K4HClBr2 in P2/m, neutral Br vacancy (site 2 of 2), 32-atom cell, from the pure elements | r2SCAN+D3(BJ) | energy of formation: 4.75 eV
LaSn in Cmcm, orthorhombic | r2SCAN | V/N: 32.3 Å3/atom
Ag2SnTe3 in Fdd2, orthorhombic, (010) surface, t_film = 13.5 Å | PBEsol+D3(BJ) | ionization potential: 4.91 eV
CuHgO2 in C2/m, monoclinic, (010) surface, t_film = 4.5 Å | PBEsol | ionization potential: 5.23 eV
V5Se4 in I4/m, tetragonal | MACE-MPA-0 (machine-learned potential) | V/N: 16.0 Å3/atom
YAu6Al in C2/m, monoclinic | r2SCAN | incompressibility: 124 GPa
Cs2ZnSnTe4 in I-42m, Ga substituting for Sn, 1 in 4 | r2SCAN | ΔE_sub: 0.46 eV
ZrGeO4 in I41/a, Pd substituting for Ge, 1 in 4 | HSE06 | theoretical largest energy gap near the Fermi level: 3.033 eV | theoretical gap between the highest occupied and lowest unoccupied levels: 3.033 eV
Nb2Fe in I4/mcm, (100) surface, 12.0 Å film | PBEsol | density of states within about 0.2 eV of the Fermi energy: 1.168 states/eV per atom
PdAgSb4 in P4/mmm, tetragonal | PBEsol | a: 4.654 Å | unit cell dimension c: 6.798 Å | crystal density: 7.909 g/cm^3 | mean nearest-neighbour distance: 2.853 Å | average distance from Ag to its 8 nearest neighbors: 2.927 Å
NiSnSb in Pmn21, orthorhombic, Pd incorporated on the Ni sublattice (PdNi), 1 out of 8 | r2SCAN+SOC | density of states within about 0.4 eV of the Fermi energy: 0.338 states/eV per atom
Fe3Ge in Fm-3m, cubic, Bi incorporated on the Ge sublattice (BiGe), 1 out of 8 | PBEsol (remark: doubtful: the average over energy may be far from the value at the Fermi level itself, and can even change the other way) | density of states within about 0.4 eV of the Fermi energy: 0.864 states/eV per atom | spin polarisation near the Fermi level: -1.83 %
ordered Sc0.75Ga0.25N in C2/c, monoclinic | PBEsol | formation energy: -1.57 eV atom⁻¹
SnSi2Ge3 in Pm, monoclinic, neutral Ge antisite on the Si site (GeSi) (site 2 of 4), 24 atoms per supercell, pure elements as reference | MACE-MPA-0 (machine-learned potential) | energy of formation: -0.09 eV
Ta5Ru6Ni in Immm, orthorhombic, (001) surface, t_film = 12.8 Å | HSE06 | theoretical band gap: 0.00 eV
V2MoMn in F-43m, cubic, (110) surface, t_film = 6.2 Å | r2SCAN | electron work function: 4.77 eV
SnSiGe2 in Pmc21, neutral Ge-on-Si antisite (site 2 of 2), 32-atom cell, from the pure elements | r2SCAN | energy of formation: -0.11 eV
ZrTiSe3Te in P3m1, trigonal, Nb incorporated on the Ti sublattice (NbTi), 1 out of 4 | HSE12s | density of states within about 0.4 eV of the Fermi energy: 0.261 states/eV per atom
WPt4Cu3 in I4/mmm, tetragonal | PET-OMat-S (machine-learned potential) | incompressibility: 203 GPa
Cs2NiBrCl5 in I4mm, tetragonal | HSE06 | theoretical largest energy gap near the Fermi level: 4.747 eV | theoretical gap between the highest occupied and lowest unoccupied levels: 1.527 eV
FeCo3 in I4/mmm, tetragonal, (100) surface, t_film = 5.2 Å | r2SCAN | γ_surf: 2.53 J m-2
InGaAlP3 in P21, monoclinic, neutral P antisite on the Ga site (PGa), cell size N_atoms = 24 | DD-r2SCANH | theoretical largest energy gap near the Fermi level: 0.477 eV
Ta3VW4 in P4/mmm, tetragonal | HSEsol | density of states within about 0.2 eV of the Fermi energy: 0.660 states/eV per atom
Hf5Nb3In4 in Cm, monoclinic | r2SCAN | formation energy: -0.14 eV atom⁻¹